DFT results

We ran DFT-r2SCAN on Al8As7Sb (Pm, #6) (under uniaxial strain of -1.2% in the [010] direction) and found that its distance from antimony to the furthest atom in its first coordination sphere is 2.636 Å and its strain averaged over the two transverse directions is 0.282 %. When SbAs7 (Pm, #6) (under biaxial strain of +1% in the (100) plane) is calculated with PBE+D3(BJ), the distance from antimony to the furthest atom in its first coordination sphere is 2.696 Å and the perpendicular strain ε_⊥ along the (100) normal is -0.893 %. We ran DFT-PBE on In4GaPSb4 (Cm, #8) (under biaxial strain of +1% in the (010) plane) and found that its distance from antimony to the furthest atom in its first coordination sphere is 2.909 Å and its perpendicular strain ε_⊥ along the (010) normal is -0.596 %. We ran DFT-PBE on Ag3Sb (Pmmn, #59) (under biaxial strain of +1% in the (010) plane) and found that its distance from antimony to the furthest atom in its first coordination sphere is 3.161 Å and its perpendicular strain ε_⊥ along the (010) normal is -1.097 %. When In4Sb3Bi (Pmm2, #25) is calculated with DFT-PBEsol, the distance from antimony to the furthest atom in its first coordination sphere is 2.834 Å. We ran DFT-PBE on a two-dimensional structure of Sb4S3Se3 (remark: doubtful) and found that its distance from antimony to the furthest atom in its first coordination sphere is 3.225 Å. We ran DFT-PBEsol on Sb2WO6 (Aea2) (+1% biaxial strain in the (010) plane) and found that its distance from antimony to the furthest atom in its first coordination sphere is 2.351 Å and its perpendicular strain ε_⊥ along the (010) normal is -1.510 %. When Ga3AlSb4 (Pmm2, #25) (under uniaxial strain of +0.75% in the [010] direction) is calculated with DFT-PBEsol, the distance from antimony to the furthest atom in its first coordination sphere is 2.674 Å and the strain averaged over the two transverse directions is -0.184 %. We ran DFT-PBEsol on In2GaAlSb4 (Pm) (+0.8% biaxial strain in the (100) plane) and found that its distance from antimony to the furthest atom in its first coordination sphere is 2.834 Å and its perpendicular strain ε_⊥ along the (100) normal is -0.820 %. When Al4As3Sb (Pmm2, #25) (under biaxial strain of -0.8% in the (100) plane) is calculated with DFT-PBE, the distance from antimony to the furthest atom in its first coordination sphere is 2.648 Å and the perpendicular strain ε_⊥ along the (100) normal is 0.482 %. We ran DFT-PBEsol on In4Ga2As3Sb3 (Amm2) (at 4.5 GPa) and found that its distance from antimony to the furthest atom in its first coordination sphere is 3.000 Å and its dilatation ΔV/V is -7.681 %. We ran DFT-PBEsol on In3AlN2Sb2 (Pmm2, #25) (under uniaxial strain of -2.4% in the [010] direction) and found that its distance from antimony to the furthest atom in its first coordination sphere is 3.298 Å and its strain averaged over the two transverse directions is 0.995 %.